DFT results

At the EAM (force field) level, Ti6MoFe (space group I4/mmm) (+1.5% uniaxial strain along [001]) shows a cell volume per atom of 16 A^3/atom.

According to DFT (r2SCAN), monoclinic PdPtSi2 (space group P21/m) (+3.6% biaxial strain in the (010) plane) has a mean density of states in a window of roughly ±0.2 eV centred on EF of 0.264 states/eV per atom and a mean in-plane stress (negative in compression) of 6.497 GPa.

According to DFT (LDA), monoclinic ordered SnS1.5Se0.5 (space group C2/m) has a ΔE vs. Cm order of -2.985 meV atom⁻¹.

At the hybrid DFT (HSE06) level, Al2SbP (space group I-42d) (at 2 GPa) shows a (V − V0)/V0 of -2.940 %.

According to r²SCAN+D3(BJ), trigonal Ga2S4Zn (space group P-3m1) has an electron band mass of 0.25 m_e.

According to DFT-PBEsol, monoclinic Co3FePt (space group P21/m) has a compression modulus of 227 GPa.

At the hybrid DFT (HSE06) level, monoclinic Ag2F6Mn (space group C2/m) shows a magnetic moment of 0.3 μ_B/atom.

At the HISS level, orthorhombic AlIrMnNi (space group Pmmm) (remark: doubtful: it relaxed to a cell whose proportions differ from the given one's by over 8%) shows a magnetic moment of 1.3 μ_B/atom.

According to MACE-MPA-0 (machine-learned potential), Ti4CdAu (space group Pmmn) has a ΔEf of -0.2 eV/atom.

According to optB88-vdW, rhombohedral CaIn2Pd4Sn (space group R-3m) has a calculated energy gap of 0.0 eV.

According to DFT-PBEsol, cubic Ga (space group Im-3m) has a mean density of states in a window of roughly ±0.2 eV centred on EF of 0.403 states/eV per atom, a mean Fermi speed of 16.35 10⁵ m/s and a relative energy E_rel (reference: Pa-3 structure) of -6.26 meV atom⁻¹.

At the DFT (r2SCAN) level, tetragonal In2N7Sc2Y3 (space group I4/mmm) shows a hole effective mass (harmonic mean over directions) of 0.406 m_e.

At the PET-OMAD-S (machine-learned potential) level, hexagonal Li4Zn3 (space group P6/mmm) shows a compression modulus of 37 GPa.

According to BEEF-vdW, trigonal Ga2Mg2S5 (space group P-3m1) (+1% biaxial strain in the (0001) plane) has a strain energy of 1.587 meV atom⁻¹ and a mean in-plane stress (negative in compression) of 1.314 GPa.

According to DFT (r2SCAN), tetragonal Au4Ni3 (space group I4/mmm) (no spin) has a mean density of states in a window of roughly ±0.4 eV centred on EF of 1.167 states/eV per atom.

At the hybrid DFT (HSE06) level, tetragonal AgAl3In4 (space group P4/mmm) shows a cell volume per atom of 21 A^3/atom.

At the N12-SX level, monoclinic BaGeO5Zr (space group C2/c) shows a calculated energy gap of 5.6 eV.

At the DFT-PBEsol level, orthorhombic B2CaS4 (space group Cccm) shows a cell volume per atom of 17 A^3/atom.

According to r²SCAN+D3(BJ), monoclinic In4S3Se2Te (space group Cm) (remark: doubtful: it includes the strain energy of another functional's geometry) has a ΔEf of -0.6 eV/atom.

According to DFT-PBEsol, orthorhombic Cu5Ni6Rh (space group Immm) has a mean density of states in a window of roughly ±0.4 eV centred on EF of 1.340 states/eV per atom, a near-EF spin polarization of -21.54 % and a largest atomic spin magnetic moment of 0.317 Bohr magnetons.

At the HISS level, cubic Ga4Mn (space group Im-3m) (+1.5% shear strain between [110] and [001]) (remark: not the ground state) shows a magnetic moment of 0.5 μ_B/atom.

At the DFT (r2SCAN) level, triclinic C4F2O2Tl (space group P-1) (+1.5% uniaxial strain along [010], other dimensions held) shows a calculated energy gap of 3.1 eV.

At the hybrid DFT (HSE06) level, tetragonal AlSc2Zn (space group P4/mmm) shows a calculated energy gap of 0.0 eV.

According to DFT-PBEsol, Rh4Zn3Bi (space group I4/mmm) has a lowest zone-center optical phonon frequency (negative if imaginary) of 101.4 cm⁻¹.

At the SCAN level, hexagonal AlCo2 (space group P63/mmc) shows a magnetic moment of 1.0 μ_B/atom.

According to DFT-PBEsol, orthorhombic AlCo3Nb2 (space group Cmmm) has a mean density of states in a window of roughly ±0.2 eV centred on EF of 1.033 states/eV per atom.

According to r²SCAN-L, Al2MgO4 spinel (-0.75% uniaxial strain along [111]) (remark: doubtful: the k-mesh, or the interpolation on it, may be too coarse) has a lowest photon energy hν with α ≥ 10 μm⁻¹ of 6.333 eV.

According to SCAN+rVV10, rhombohedral CdPb4S3Se2 (space group R3m) (remark: doubtful) has an electron band mass of 0.17 m_e.

According to N12, rhombohedral N8Ti3Y5 (space group R-3m) (+1.6% uniaxial strain along [1-100], other dimensions held) has a mean density of states in a window of roughly ±0.4 eV centred on EF of 0.291 states/eV per atom, a strain energy of 3.356 meV atom⁻¹ and an applied uniaxial stress (σ > 0 for tension) of 5.812 GPa.

At the BEEF-vdW level, orthorhombic BN5Sc3Y (space group Imm2) shows a ΔEf of -1.1 eV/atom.

At the N12 level, cubic Ba6O8Sn (space group Fm-3m) shows a ΔEf of -2.3 eV/atom.

According to PBEsol+DMFT, NbO (space group P-6m2) has a largest paramagnetic-state d-shell local moment at long times of 0.070 Bohr magnetons, a largest instantaneous d-shell moment m_inst of 1.550 Bohr magnetons and a quasiparticle mass enhancement 1/Z of 1.118.